crystal & symmetry & case & method & result \\
\hline
vanadium germanide (VGe2) & P6_222, hexagonal & +1% biaxial strain in the (0001) plane & MACE-MPA-0 (machine-learned potential) & volume per atom 14.8 Å³ per atom \\
Si4AsN3O2 & P1, triclinic & P1 order with 54% unlike pairs & HSE06 hybrid DFT & volume per atom 13.5 Å³ per atom \\
barium lanthanum sulfide (BaLa5S8) & I-4, tetragonal & - & r2SCAN+SOC & N(E) within ~0.4 eV of EF 0.618 states/eV per atom \\
D019 Fe3Ga & P63/mmc & +2% uniaxial strain along [0001] & DFT (PBEsol) & lattice parameter along the a axis 5.074 angstrom; c lattice constant 4.195 angstrom; crystal density 8.424 g/cm³; average nearest-neighbor distance 2.462 angstrom; minimum first-shell distance around Fe 2.437 angstrom; longest Fe bond length in the first coordination shell 2.638 angstrom \\